First-principles data

clean Si(001)-2x1, rebonded SB-stepped, reaction SbH3(g) → SbH2* + H* (dissociative adsorption) at two neighbouring rebonded atoms at a step's foot (bare Si and bare Si), 4.73 nm² cell
functional: r2SCAN+rVV10
remark: not checked against measurements; a structure isn't fully relaxed; the steps were kept buckled, though a level form with spins is lower in some methods
energy of the product relative to the separated reactants: -2.82 eV

the reaction MoOCl4(g) + 4 Zn(C2H5)2(g) → Mo(s) + 4 Zn(C2H5)Cl(g) + 7/2 C2H4(g) + CO(g) + 3 H2(g)
functional: optB88-vdW//rev-vdW-DF2
remark: this method missed its lab check, putting depositions too far uphill
ΔE_elec of reaction: 1.84 eV
reaction free energy at 200 °C with each gas at 1 bar: -3.18 eV
reaction free energy at 300 °C with each gas at 1 bar: -4.06 eV
reaction free energy at 400 °C with each gas at 1 bar: -4.94 eV

the gas-phase reaction SnMe3Et → SnHMe3 + C2H4
functional: transition-state theory on r2SCAN-D4//PBE0-D3(BJ)
remark: not checked against measurements
base-10 logarithm of the high-pressure limiting rate constant (in s⁻¹) at 200 °C: -21.3
base-10 logarithm of the high-pressure limiting rate constant (in s⁻¹) at 300 °C: -15.2
base-10 logarithm of the high-pressure limiting rate constant (in s⁻¹) at 400 °C: -11.0

MoOBr3 in P2_1/c
functional: RPBE//rev-vdW-DF2
remark: not checked against measurements; open d shells are described poorly without a U
ΔHf(298 K), harmonic, vs. Mo(s), O2(g, 1 bar) and Br2(g, 1 bar): -0.872 eV per atom

InF3(01-12), reaction InI3* → In vacancy + InI3(g) at a top In atom (originally bonded to 6 F), 1.17 nm² cell
functional: r2SCAN+rVV10
remark: not checked against measurements; a state may be metastable
E_des of the etch product: 2.72 eV

V_O in a-In-Zn-O (In:Zn = 2:1), 168-atom sample no. 4
functional: HSE06 + transition-state theory with r2SCAN prefactors
remark: a learned potential made the glass; not checked against measurements
diffusion activation energy of the defect (charge state +2, 100–400 °C): 1.16 eV
log10 D0 (cm²/s), q = +2, 100–400 °C: -1.0

aqueous conversion of [Zn(C3H2O4)(OH)(H2O)3]⁻ (distorted trigonal bipyramidal, singlet, ligand bound by 1 carboxyl O) to [Zn(C3H2O4)(OH)(H2O)2]⁻ (tetrahedral, singlet, ligand bound by 1 carboxyl O), balanced by liquid water; ligand, in any protonation state: malonate
functional: r2SCAN-D4/SMD//B3LYP-D4 with no outer waters
remark: not checked against measurements
standard ΔG at 25 °C: -4.8 kJ/mol

unsupported (001) nanosheet comprising 6 cationic layers of orthorhombic Pca21-HfO2, polar axis c, 1×2 cell, with 2 × (OH⁻ added on the positive face and H⁺ added on the negative face), doped with 1 La for Hf and 1 F for O per 52 Å² cell, dopants in the outermost cation layer at the polarization's negative face
functional: LDA on r2SCAN+rVV10 geometries
remark: not checked against measurements
solution energy (taking up hexagonal La2O3 and HF and giving off monoclinic HfO2 and H2O): -2.969 eV per La

LuSi in Cmcm, Si-on-Lu antisite (Si_Lu)
functional: PBEsol + dilute-defect thermodynamics with r2SCAN vibrations
remark: not checked against measurements
log10 ceq (per lattice site) at 400 °C, stoichiometric composition: -17.3
log10 of the equilibrium defect concentration per lattice site at 400 °C with 0.2 at.% excess Lu: -45.0
log10 of the equilibrium defect concentration per lattice site at 400 °C with 0.2 at.% excess Si: -2.7

Ta2C in P-3m1, Mo diffusion via vacancies, on Ta's site, paired with a vacancy of Ta
functional: optB86b-vdW on r2SCAN geometries
remark: the same calculation in r2SCAN missed its lab check
activation energy of diffusion at a fixed vacancy concentration: 3.04 eV

LaPdAs in P6_3/mmc, r2SCAN structure
functional: HSE06 + Boltzmann transport with a constant relaxation time
remark: the same calculation in r2SCAN missed its lab check on Hall coefficients for a constant mean free path; its Fermi surface is small, so slight doping could change this greatly; the mean Hall coefficient's sign depends on the scattering that is assumed; so anisotropic that a polycrystal's value can lie far from the mean
ordinary Hall effect (OHE) coefficient in a weak a-axis magnetic field at 295 K (negative for electrons): 303 ×10⁻¹⁰ m³/C
RH (ordinary, B → 0, B ∥ c, T = 295 K, negative if electron-like): 275 ×10⁻¹⁰ m³/C
direction-averaged ordinary low-field Hall coefficient RH at 295 K (negative for electrons): 294 ×10⁻¹⁰ m³/C

amorphous mixed oxide of indium, gallium and zinc in the atomic proportions 3:2:1, Zn atom (bonded to 4 O at 1.89 to 2.05 Å) (the higher in coupling of 2 such), defect-free, quenched sample 2
functional: LAK on r2SCAN geometries
remark: such values missed their lab check; a learned potential made the glass
⁶⁷Zn quadrupole coupling constant (C_Q): 21.5 MHz

clean (100) surface of TiN, reaction MoF6 → MoF5* + F* (dissociative adsorption), 1.16 nm² cell
functional: rev-vdW-DF2//r2SCAN+rVV10
remark: not checked against measurements; its electronic state is in doubt; the path was followed in a higher electronic state
energy of the product relative to the separated reactants: -5.75 eV

amorphous mixed oxide of indium, gallium and zinc in the atomic proportions 1:2:1, O atom (bonded to 3 Ga; 2.90 Å from the defect) at an O vacancy (charge +2; the missing O was bonded to 2 Ga and 1 Zn; nearest metals Zn at 2.1 Å, Ga at 2.7 Å, Ga at 2.9 Å, Ga at 3.3 Å and Ga at 3.3 Å)
functional: HSE06 on r2SCAN geometries
remark: such values missed their lab check; a learned potential made the glass; includes a lasting rearrangement of the glass
¹⁷O quadrupole coupling C_Q (eQV_zz/h): 4.62 MHz

amorphous InGaZnO4, O atom (bonded to 1 In and 2 Ga at 1.85 to 2.19 Å), defect-free, quenched sample 3
functional: HSE06 on r2SCAN geometries
remark: such values missed their lab check; a learned potential made the glass
¹⁷O quadrupole coupling C_Q (eQV_zz/h): 4.27 MHz

O-vacancy defect with NH added, near the a-Al2O3/a-InGaZnO4 heterointerface, 2.0 Å into the amorphous Al2O3 from interface 1
functional: HSE06 hybrid DFT
remark: one site in one model; a lower structure may be missing; not checked against measurements
energy released on capture of a gas-phase NH radical (EF = E_VBM + Eg in amorphous InGaZnO4): 4.65 eV

an extra V atom in amorphous SiO2, Fermi level at mid-gap
functional: HSE06 on r2SCAN geometries
remark: not checked against measurements; a learned potential made the glass
most stable charge state: 2 e

amorphous mixed oxide of indium, gallium and zinc in the atomic proportions 2:1:2, O atom (bonded to 3 In and 1 Zn; 3.25 Å from the defect) at an O vacancy (charge +2; the missing O was bonded to 2 In and 2 Zn; nearest metals In at 2.4 Å, Zn at 2.7 Å, In at 2.8 Å, Zn at 3.2 Å and In at 3.6 Å)
functional: HSE06 on r2SCAN geometries
remark: such values missed their lab check; a learned potential made the glass; includes a lasting rearrangement of the glass; the sign means little, as η is near 1
¹⁷O quadrupole coupling C_Q (eQV_zz/h): -3.68 MHz

TiN(100) (bare) versus OH-terminated a-SiO2 at 4.1 per nm², initial uptake of TiCl4 after the inhibitor acetic acid (100 Pa; a full layer wherever it stays), precursor at 10 Pa
functional: transition-state theory on optB88-vdW//r2SCAN+rVV10 (no better than guessing on published processes)
remark: r2SCAN+rVV10 missed its lab check on sticking probabilities; first steps on ideal surfaces, not a film's selectivity; one patch of a glass that a learned potential made; the limits are for a further step that takes 1 s or no time; the slab has a lower form; this approach missed its lab check on selectivity; uptake on TiN(100) is rough
lower limit of log10 of the uptake rate on TiN(100) over that on SiO2 at 150 °C: -3.9
upper limit of log10 of the uptake rate on TiN(100) over that on SiO2 at 150 °C: 7.2

amorphous Al2O3 bearing 7.2 OH groups per square nanometer, Cl atom (bonded to Al; accepting an H bond from O; one of 3 alike) of intact adsorbed AlCl3, coverage 0.90 per nm²
functional: r2SCAN ΔSCF on r2SCAN+rVV10 geometries
remark: its lab check passed, but had no case like this; one small patch, and a learned potential made the glass; the surface is metastable, as it has a lower form; a bond of the surface opens
Cl 2p3/2 BE (vs. E_vac of the adsorbate-free surface, one-point calibration to experiment): 204.25 eV

clean W(110) surface after uptake of 4.7 O atoms/nm², removal of one surface atom as WO3(g), 0.85 nm² cell
functional: RPBE//r2SCAN+rVV10
remark: not checked against measurements; an upper bound
ΔE_removal at the most favorable site found, with any ligands drawn from the surface: 8.87 eV

single gas-phase pair of neutral Ni and Nb atoms, lowest electronic state found, spin-unrestricted
functional: scalar-relativistic r2SCAN
⟨S²⟩ value at R = 1.2 Å: 3.82
⟨S²⟩ value at R = 1.3 Å: 3.81
⟨S²⟩ value at R = 1.4 Å: 3.80
⟨S²⟩ value at R = 1.5 Å: 3.81
⟨S²⟩ value at R = 1.6 Å: 3.76
⟨S²⟩ value at R = 1.8 Å: 3.79

wurtzite GaN in P6_3mc, Ti interstitial (Ti_i), charge +3, spin 1/2, about Cs symmetry, nucleus: Ga with 4 N at 1.83 to 2.21 Å, 1 Ti at 2.46 Å and 3 Ga at 2.63 to 2.72 Å, 2.46 Å from the atom with the most spin
functional: HSE06 hybrid DFT
⁶⁹Ga nuclear quadrupole coupling eQV_zz/h: -58.7 MHz
η_EFG: 0.84
integrated spin magnetization in the atom's Voronoi volume: 0.031 electrons
s-projected spin magnetization within the atom's PAW sphere: -0.001 electrons
site-projected net spin of p character (PAW sphere): 0.012 electrons
d contribution to the site's PAW-sphere spin magnetisation: 0.010 electrons

stack of two antiparallel ZrSe2 monolayers slipping from the AbC AcB to the AbC BaC stacking sequence, under a vertical pressure of 2 GPa, sites lettered from the bottom, anions in capitals
functional: DFT-LDA
remark: the same calculation in r2SCAN+rVV10 missed its lab check; rough, as the gap is nearly or fully closed
shear domain-wall width w from the Frenkel-Kontorova (FK) model: 3.22 nm